Computed values

| crystal | system | functional | remark | result |
|---|---|---|---|---|
| amorphous HfO2 with 6.7 OH per nm² | reaction O-H* + MoCl5 → O-MoCl4* + HCl at a full inhibitor layer of ethanol (bound by EtOH + OH* → C2H5O* + H2O; 5.9 per nm²), less one molecule per cell,, 1.19 nm² cell | r2SCAN+rVV10 | not checked against measurements; from a constrained structure, not a true saddle; its electronic state is in doubt; one patch of a glass that a learned potential made | energy barrier with respect to the adsorbed state 0.33 eV |
| gas-phase reaction Al(CH3)3 + cyclo[OSiH2OSiH2] → Al(OSiH2OSiH2CH3)(CH3)2 | second reactant: a molecular model of a siloxane ring of two Si; surface modeled: silica | transition-state theory with Eckart tunneling on ωB97M-V//ωB97X-D3(BJ) | not checked against measurements; overstated, as the saddle lies below the reactants | log10 of the high-pressure-limit rate constant (cm³ molecule⁻¹ s⁻¹) at 100 °C -9.5; log10 of the high-pressure-limit rate constant (cm³ molecule⁻¹ s⁻¹) at 200 °C -9.6; log10 of the high-pressure-limit rate constant (cm³ molecule⁻¹ s⁻¹) at 300 °C -10.1; log10 of the high-pressure-limit rate constant (cm³ molecule⁻¹ s⁻¹) at 400 °C -10.6 |
| clean Cu(100) | O atom (in ClMoO2; bonded to Mo, and to Cu of the surface) of reacted MoO2Cl2 (split into ClMoO2 (on Cu) and Cl (on Cu)), surface coverage 0.99 nm⁻² | RPBE ΔSCF on r2SCAN+rVV10 geometries | not checked against measurements; other products may be lower | O 1s CLS vs. Mo-bonded O in gas-phase MoO2Cl2 (WF of the adsorbate-free surface added) -3.62 eV |
| amorphous phase of In-Ga-Zn-O with 5:1:3 cation stoichiometry | O atom (bonded to 1 In and 3 Zn; 3.79 Å from the defect) at interstitial H (charge -1; as a hydroxyl; nearest metals Zn at 2.4 Å, In at 2.6 Å, Zn at 2.6 Å, In at 2.7 Å and Zn at 2.9 Å) | DFT (r2SCAN) | such values missed their lab check; a learned potential made the glass; it may ionize in a larger cell; metals trap two of the electrons, and in HSE06 such forms are almost never as stable as charge +1; includes a lasting rearrangement of the glass | ¹⁷O QCC (C_Q) 2.88 MHz; electric field gradient asymmetry parameter 0.43 |